{"compound": "AgLaF4", "space_group": "P4/mmm", "system": "(101) face, d_slab = 13.2 Å", "method": "r2SCAN meta-GGA", "EA [eV]": 2.93}
{"compound": "TaNaBr6", "space_group": "C2/m", "system": "2D form, number of layers: 1", "method": "r2SCAN meta-GGA", "EA [eV]": 4.92}
{"compound": "Ca4FeO5", "space_group": "I4/m", "system": "(100) surface, 11.0 Å film", "method": "r2SCAN meta-GGA", "EA [eV]": 1.03}
{"compound": "Mo3WSe4Te4", "space_group": "Cm", "system": "2D form, 3 layers thick", "method": "HSEsol", "remark": "doubtful", "EA [eV]": 5.27}